{"compound": "C-type O3Y2", "system": "V_O, net spin moment: 0 μB for charge +2, 1 μB for charge +1", "method": "HISS", "mass-weighted displacement ΔQ between charge states +2 and +1 [amu^½ Å]": 2.59, "largest single-atom relaxation between charge states +2 and +1 [angstrom]": 0.15}
{"compound": "Ir(111) + 1.0 F nm⁻² (terrace)", "system": "etch step *Ir + *F → IrF(g) (the Ir is an adatom, and takes F from the terrace), lateral cell area of 1.02 nm²", "method": "transition-state theory on r²SCAN+rVV10", "remark": "not checked against measurements; another form of the site takes a further ligand with no barrier; the products lie above the transition state; the saddle may be that of another motion", "log10 k for crossing the barrier at 25 °C (k in s⁻¹)": 8.0, "log10 k for crossing the barrier at 250 °C (k in s⁻¹)": 10.0, "log10 k for crossing the barrier at 600 °C (k in s⁻¹)": 11.0}
{"compound": "low-density a-InGaZnO4 model with ρ = 4.75 g·cm⁻³", "system": "In atom (bonded to 4 O; 3.67 Å from the defect) at an O vacancy (charge +2; the missing O was bonded to 1 In and 2 Ga; nearest metals Ga at 1.9 Å, Ga at 2.0 Å, In at 2.4 Å, Ga at 3.3 Å and Ga at 3.5 Å)", "method": "LAK on r²SCAN geometries", "remark": "such values missed their lab check, which had only other elements; a learned potential made the glass; the sign means little, as η is near 1", "¹¹⁵In NMR quadrupolar coupling parameter C_Q [MHz]": 350}
{"compound": "CH3NH2(ads) → CH3NH(ads) + H(ads) on Si-terminated C54-phase TiSi2(111)", "method": "RPBE//rev-vdW-DF2", "remark": "not checked against measurements", "energy change of the surface reaction, each species adsorbed on its own [eV]": -0.21}
{"compound": "Mo", "system": "Nb_Mo", "method": "PBEsol", "remark": "this method missed its lab check", "Ω_rel [Å^3]": 1.9, "slope of the defect formation energy versus biaxial strain in the (110) plane (tensile positive) [meV/%]": -36, "slope of defect formation energy vs. axial tensile strain, uniaxial stress in the [100] direction [meV/%]": -16}
{"compound": "the reaction CH3OH* → CH3* + OH* on Al/Ir-terminated IrAl(110)", "method": "r²SCAN+rVV10//rev-vdW-DF2", "remark": "not checked against measurements", "energy change of the surface reaction, each species adsorbed on its own [eV]": -0.67}
{"compound": "α-cristobalite SiO2(101) with 4.9 single silanols per nm²", "system": "adsorbed product of the step O-WF5* + NH3 → O-WF4(NH2)* + HF (earlier: WF6 binds at O-H and loses F as HF), coverage 0.61 per nm²", "method": "r²SCAN on r²SCAN+rVV10 geometries", "remark": "the product may have lower forms", "vacuum level with the adsorbate relative to that of the adsorbate-free surface [eV]": 0.22}
{"compound": "gaseous Zn(C10H20N3S2)2 (C10H20N3S2 has SMILES CCN(CC)C(=S)N=C([S-])N(CC)CC)", "system": "from the crystal with space group P21/c, 4 formula units per primitive cell", "method": "rev-vdW-DF2", "permanent electric dipole moment (μ) [D]": 2.81, "mean Zn–S bond distance [angstrom]": 2.326}
{"compound": "Hf0.5Zr0.5O2 in the polar orthorhombic Pca2_1 structure with La replacing 6.25% and Al replacing 6.25% of the cations, charge-balanced by vacancies on 3.12% of the O sites", "system": "stress-free cell, one SQS of composition Hf14Zr14La2Al2O62, uniform +P to -P reversal, polar ↔ spacer layers", "method": "PBEsol", "remark": "not checked against measurements; the polar phase is strongly distorted; includes an atom's hop to another site", "transition-state energy for polarization switching, relative to the initial polar state [meV per formula unit]": 18.1, "total energy change on polarization reversal with the dopant configuration frozen [meV per formula unit]": 8.1, "half of the polarisation reversal 2P_s along the c-axis [μC/cm2]": 41.4}
{"compound": "antiparallel bilayer HfSe2 with AbC AcB stacking", "system": "vertical pressure Pz = 2 GPa, site labels in bottom-up order, uppercase anions", "method": "optB86b-vdW", "remark": "not checked against measurements", "calculated E_gap [eV]": 0.41}
{"compound": "polar orthorhombic HfO2 (space group 29) with cation-site Yb at 12.5% and compensating O vacancies on 3.12% of the O sublattice", "system": "zero stress, one Hf28Yb4O62 special quasirandom structure (SQS)", "method": "r²SCAN+rVV10", "average Bader charge per Yb atom [e]": 2.22, "average Bader charge per Hf atom [e]": 2.72, "average Bader charge per O atom [e]": -1.37}
{"compound": "hydroxylated bixbyite In2O3(111) with 3.4×10¹⁴ cm⁻² bridging OH groups", "system": "reaction O-InMe2* + H2O → O-InMe(OH)* + CH4 (co-reactant's ligand exchange; following O-H* + InMe3 → O-InMe2* + CH4; the grafted In is bonded to one O and one OH of the surface), 1.78 nm² slab cell", "method": "rev-vdW-DF2//r²SCAN+rVV10", "remark": "not checked against measurements", "E_ads before reaction (negative = bound) [eV]": -0.94, "energy of reaction between isolated reactants and isolated products [eV]": -0.93, "E(adsorbed products) − E(separated reactants), before desorption [eV]": -1.08, "E_des (product) [eV]": 0.15}